DFT results

Q: What does PBEsol give for the (110) surface of Pd5Te [C2/m] (9.2 Å film)?
A: The near-Fermi-level density of states (DOS, window half-width ≈ 0.2 eV) is 0.686 states/eV per atom.

Task: estimate the r2SCAN result for the (001) surface plane of B3TaV [Cmcm] (t_film = 4.6 Å).
Answer: γ_surf 3.39 J/m2

Task: estimate the PET-OMat-S+D3(BJ) (machine-learned potential) result for a neutral vacancy on the zinc sublattice in Cd3Se2Te2Zn [Amm2] (32-atom host supercell, chemical potentials taken from the elemental phases).
Answer: E_f 2.09 eV

Q: What does MS-B86bl give for Al3As3Ga2Sb2 [Imm2]?
A: The calculated minimum direct band gap is 0.956 eV.

Q: What does HSE06 give for cobalt-site platinum (3-fold site) in B2Co5Si [Fmmm] (substitution level 1/20) (remark: doubtful: the cells may be in different spin or electronic states, so their differences needn't come from the stated change)?
A: The substitutional energy is -0.71 eV.

Q: What does PET-OMAD-S (machine-learned potential) give for TiRhGe [P63/mmc]?
A: The Hill shear modulus is 43.92 GPa, the Young's modulus (Voigt–Reuss–Hill average) is 121.7 GPa, the c11 is 303.3 GPa, the c12 is 162.2 GPa, the c13 is 110.8 GPa and the c33 is 240.5 GPa.

Task: estimate the r2SCANh result for Si3CGe2 [C2221].
Answer: calculated maximum bandgap in the neighbourhood of the Fermi energy 1.027 eV and calculated gap between the highest occupied and lowest unoccupied levels 1.027 eV

Q: What does r2SCAN give for a neutral rhodium-on-aluminum antisite defect in AlNbRh2 [P4/mmm] (32-atom host supercell, chemical potentials taken from the elemental phases)?
A: The E_f is 3.54 eV.

Task: estimate the AM05 result for Co6Si4Ti [P-6m2].
Answer: near-Fermi-level density of states (DOS, window half-width ≈ 0.4 eV) 0.733 states/eV per atom

Task: estimate the vdW-DF-cx result for the (100) surface plane of AlNi2Ti2 [P4/mbm] (t_film = 10.1 Å) (remark: doubtful: it includes the strain energy of another functional's geometry).
Answer: γ_surf 2.80 J/m2

Q: What does HSE06 give for AgBaCuSb2 [P4/nmm]?
A: The near-Fermi-level density of states (DOS, window half-width ≈ 0.2 eV) is 0.317 states/eV per atom.

Q: What does HSE12s give for the (110) surface plane of AuPdSn [I4mm] (t_film = 15.0 Å) (remark: doubtful: it includes the strain energy of another functional's geometry)?
A: The γ_surf is 0.48 J/m2.

Task: estimate the r2SCAN result for TaW2ReSe8 [Pmm2].
Answer: DOS spin polarization near EF 6.56 % and largest atomic spin magnetic moment 0.444 Bohr magnetons

Q: What does MACE-MPA-0 (machine-learned potential) give for Ga6PAs2Sb3 [Cm]?
A: The volume per atom is 26.0 A^3/atom.

Task: estimate the rVV10 result for MnPtSe4 [C2/m] (remark: not the ground state).
Answer: enthalpy of formation -0.37 eV per atom

Q: What does MN12-SX give for BiAs3 [R-3m]?
A: The near-Fermi-level density of states (DOS, window half-width ≈ 0.4 eV) is 0.121 states/eV per atom.